Simulation summary

Compound; Space group; Method; Result
ScPSe4; P21; DFT-HSE06; total magnetic moment per atom 0.0 μ_B/atom
CrHfAsO₆(101̄3) surface; P3̄1c, No. 163; r2SCAN+U; E_surf 1.5 J/m²
MnGa2Sn; P21/c; DFT-r2SCAN; total magnetic moment per atom 0.0 μ_B/atom
Ta₄CoSi; Cmme, No. 67; DFT-r2SCAN; bulk modulus B 230 GPa
HfSiO4; I41/amd; DFT-HSE06; computed minimum direct band gap 7.63 eV
Ba₃Fe₄O₁₂; Im3̄m, No. 229; DFT-r2SCAN; "theoretical density 5.93 g/cc; energy relative to the most stable decomposition products 205 meV/atom; atomisation energy per atom 4.91 eV per atom; DOS at the Fermi level 0.32 per eV per atom"
CsDySb₂TeSe₄; Pnma, No. 62; r2SCAN+rVV10; bulk modulus B 30 GPa
ZnSn₃O₇; Pmn2₁, No. 31; DFT-HSE06; computed bandgap energy 2.9 eV
CaAl4ON4; R3m; DFT-r2SCAN; heat of formation -1.9 eV per atom
PbBiMnO₄; P4̄2₁c, No. 114; r2SCAN+U; "theoretical density 7.86 g/cc; energy relative to the most stable decomposition products 56 meV/atom"
Li₂VHO₂; P3̄m1, No. 164; DFT-r2SCAN; total magnetic moment per atom 0.0 μ_B/atom
NH₄F; P6₃mc, No. 186; DFT-HSE06; computed minimum direct band gap 8.06 eV